the O-site N dopant in a-InGaZnO4 (mean over 3 sites with 2 In + 1 Ga + 1 Zn around the replaced O) was studied in HSE06 (remark: a learned potential made the glass; not checked against measurements, and a related check on crystals missed; the RPA puts such levels lower in energy), where its (-/+) transition level below the conduction band equals 0.89 eV.

Within ωB97M-V/C-PCM//B3LYP-D4 with no outer waters, the aqueous equilibrium [GeF4(H2O)2] + F⁻ ⇌ [GeF5(H2O)]⁻ + H2O (remark: the same calculation in ωB97M-V/SMD missed its lab check) is found to have a log10 of the stability constant at 25 °C of 22.5.

cubic Al3Sc [Pm-3m] (L12 structure) was studied in PBEsol, where its lattice parameter a equals 4.073 Å. In experiments on it, a = 4.104 Å (cubic).

a freestanding (111)-oriented film of cubic HfO2 (P-43m, 5 cation layers thick) (at -1.5% biaxial strain, bare, held to its symmetry) was studied in r2SCAN+rVV10 (remark: not checked against measurements; keeps its phase only while its symmetry is held), where its surface energy σ (mean of both faces, relative to the equally strained crystal) equals 1.35 J/m2, its ΔE vs. unstrained bulk m-phase (P21/c) equals 527.1 meV per cation, its ΔE above the lowest-energy configuration found for the same film equals 6 meV per cation and its vacuum level difference between the polar faces (positive minus negative) equals -0.08 eV.

Within PBE0-D3(BJ)//ωB97X-D3(BJ), the Cl⁻ + WF4⁺ ion-pair channel of gas-phase WF4Cl under electron impact (remark: not checked against measurements) is found to have a thermodynamic threshold energy at 0 K of 8.68 eV.

Within transition-state theory on optB88-vdW//r2SCAN+rVV10, the reaction [C4H9S]* + Hf(NMe2)4 → NMe2* + [C4H9S]Hf(NMe2)3 (Hf(NMe2)4 = tetrakis(dimethylamido)hafnium) at a full inhibitor layer of butanethiol (bound by BuSH + OH* → C4H9S* + H2O; 2.7 per nm²) on amorphous TiO2 with 4.1 OH per nm² (1.46 nm² cell, gas at 10 Pa) (remark: not checked against measurements; no saddle was found; one patch of a glass that a learned potential made; the adsorbed product is only the whole precursor, with a bridging ligand; the products lie above the transition state; with estimated vibrations) is found to have a log10(r_net / s⁻¹) per site at 150 °C, competing reactions neglected of -3.8, a log10(r_net / s⁻¹) per site at 250 °C, competing reactions neglected of 0.8 and a log10(r_net / s⁻¹) per site at 350 °C, competing reactions neglected of 1.4.

Within r2SCAN-D4//ωB97X-D3(BJ), the gas-phase dissociative ionization e⁻ + CH2OH → CH2⁺ + OH + 2 e⁻ (parent molecule: hydroxymethyl radical) (remark: not checked against measurements) is found to have a thermodynamic threshold energy at 0 K of 14.99 eV.

the oxidative reaction of H2O2 with the Si–H bond of the silicon model cluster Si(SiH3)3–H in aqueous medium (microsolvated by 3 additional H2O, c(etchant) = 1 mol/L, oxidation in multiple steps) was studied in r2SCAN-D4/SMD//B3LYP-D4 (remark: this method missed its lab check), where its ΔG‡ at 25 °C (maximum rise in G from the reactants or any prior minimum) equals 112.8 kJ mol⁻¹ and its log10 of the Eyring rate constant per bond (s⁻¹) at 25 °C and 1 M etchant equals -7.0.

Within ωB97M-V/SMD//B3LYP-D4 with no outer waters, the TiO(C2H4NO2)(OH)3(H2O)²⁻ ion in water solution (distorted octahedral, singlet, ligand bound by 1 amine N; ligand, in any protonation state: glycinate) is found to have a HOMO eigenvalue of -9.709 eV, a LUMO energy level (E_LUMO, potentially a diffuse state) of 0.899 eV, an implicit solvation energy of -867.1 kJ mol⁻¹ and a dipole moment about the center of mass of 4.55 D.

the gas-phase ligand exchange Cu(dmap)2 + BH3 → CuH(dmap) + BH2OCH(CH2N(CH3)2)(CH3) (dmap: 1-dimethylamino-2-propoxide) was studied in r2SCAN-D4//ωB97X-D3(BJ) (remark: not checked against measurements), where its transition-state enthalpy at 298 K (relative to the separated reactants, doublet path, step 2 of 2) equals -68.4 kJ/mol.

electron-impact dissociative attachment of WF(OH) gas forming W(OH) and F⁻ was studied in ωB97M-V//ωB97X-D3(BJ) (remark: not checked against measurements; a ground state's spin is unsure), where its thermodynamic threshold energy at 0 K equals 3.06 eV.

Within RPBE//rev-vdW-DF2, the reaction SiCl4* → SiCl3* + Cl* on Si-terminated MnP-type RhSi(011) (axes b < a < c) is found to have an Ea,app (from the gas-phase reactant) of 1.44 eV.

Within transition-state theory on r2SCAN+rVV10, the reaction [C5H4N]* + Ru(EtCp)2 → EtCp* + [C5H4N]Ru(EtCp)* (Ru(EtCp)2 = bis(ethylcyclopentadienyl)ruthenium) at a full inhibitor layer of pyridine (bound by pyridine → C5H4N* + ½ H2; 4.7 per nm²) on bare Cu(111) surface (cell footprint 1.48 nm², gas pressure set to 10 Pa) (remark: not checked against measurements; from a constrained structure, not a true saddle; the final products' energy is unknown; with estimated vibrations) is found to have a log10(r_net / s⁻¹) per site at 150 °C, competing reactions neglected of -74.3, a log10(r_net / s⁻¹) per site at 250 °C, competing reactions neglected of -60.2 and a log10(r_net / s⁻¹) per site at 350 °C, competing reactions neglected of -50.6.

Within r2SCAN+rVV10, SiH4/AlN(0001) with OH and H2O on the top-layer Al atoms in a 3:1 ratio (non-dissociative adsorption, θ = 1.00 nm⁻²) (remark: not checked against measurements; the slab has an unscreened polarization field; the surface is metastable, as it has a lower form) is found to have an adsorption energy (negative if bound) of -0.22 eV.

Within r2SCAN+rVV10, an O atom (bonded to N) of intact adsorbed N2O on Ir(111) with a quarter monolayer of O adsorbed at fcc hollows in a (2×2) pattern (adsorbate coverage of 0.98 per nm²) (remark: at best metastable, as a reacted form is lower) is found to have an oxygen–nitrogen bond length of 1.18 Å and a height above the topmost non-hydrogen atom of the adsorbate-free surface of 3.1 Å.

An O atom (bonded to 2 In and 2 Zn; 2.74 Å from the defect) at an O vacancy holding one H (charge +1; as H on metal; the missing O was bonded to 3 In and 1 Zn; nearest metals Zn at 2.1 Å, In at 2.1 Å, In at 2.6 Å, In at 3.1 Å and In at 3.2 Å) in In-Zn-O in the amorphous phase (In:Zn at. ratio 1:2) was studied in HSE06 on r2SCAN geometries (remark: such values missed their lab check; a learned potential made the glass), where its oxygen-17 quadrupolar coupling C_Q equals 2.58 MHz.

Within PBEsol, the bcc Mo(001)/O/bcc Mo(001) junction with 3.4 O atoms per nm² (from bottom to top, no twist between close-packed directions) (remark: the same calculation in r2SCAN missed its lab check; an idealized interface) is found to have a work of separation at the weakest cut of 5.49 J/m2.

the intermediate in the aqueous oxidation of the Si-Si bond of Si(OH)-Si at a corner of a ten-atom cage cut from silicon and capped with H, as on a (111) face (a cluster model of silicon) by HO2⁻ (3 further explicit waters, etchant at 1 mol/L, multistep oxidation; at this point: adduct) was studied in ωB97M-V/SMD//B3LYP-D4, where its Wiberg bond order between the central Si and the leaving Si equals 0.89, its intrinsic atomic orbital (IAO) charge on the Si center equals 0.83 e and its leaving-silicon IAO charge equals 0.15 e.

a C dangling bond (backed by three Si) with added F near the interface of SiO2 on 4H-SiC(11-20) (0.9 Å into the 4H-SiC from interface 1) was studied in HSE06 (remark: one site in one model; shallow levels aren't counted; a lower structure may be missing), where its thermodynamically stable charge state over the entire 4H-SiC band gap equals 0.00 e.

the gas-phase ion-pair formation e⁻ + P(OMe) → P⁻ + OCH3⁺ (rearranged) + e⁻ was studied in B2GP-PLYP-D3(BJ)//ωB97X-D3(BJ) (remark: not checked against measurements), where its thermodynamic threshold energy at 0 K equals 9.78 eV.

H3PO4-assisted hydrolysis of the Si–N bond in the SiCN cluster model Si(CH3)3-NHSiH3 in aqueous solution (3 more waters included explicitly, 1 mol dm⁻³ etchant, proceeds directly with no adduct) was studied in r2SCAN-D4/SMD//B3LYP-D4 (remark: this method missed its lab check; ωB97M-V's Si-N barriers are far below those from measured etch rates), where its ΔG‡ at 25 °C (maximum rise in G from the reactants or any prior minimum) equals 48.1 kJ mol⁻¹ and its log10 of the Eyring rate constant per bond (s⁻¹) at 25 °C and 1 M etchant equals 4.4.

the gas-phase ion-pair formation e⁻ + SeHBr → SeH⁺ + Br⁻ + e⁻ was studied in CCSD(T)//ωB97X-D3(BJ) (remark: not checked against measurements), where its thermodynamic threshold energy at 0 K equals 8.52 eV.

cyclo[CCCHCHCH] adsorbed on Si/Ti-terminated C54-TiSi2(131) (axes a < b < c) was studied in rev-vdW-DF2 (remark: this method missed its lab check), where its ΔEf [CH4(g)/H2(g) reference] equals 4.47 eV.

Substitutional cadmium on the silicon site (CdSi) in zinc-blende Si0.5Ge0.5 [F-43m] (ordered compound, not a random alloy, M_tot(q = -1) = 1 μB, M_tot(q = -2) = 0 μB) was studied in r2SCAN (remark: less sure for a partly filled level), where its total mass-weighted distortion ΔQ (-1/-2) equals 0.98 amu^½ Å and its maximum displacement of any atom between the q = -1 and q = -2 geometries equals 0.04 Å.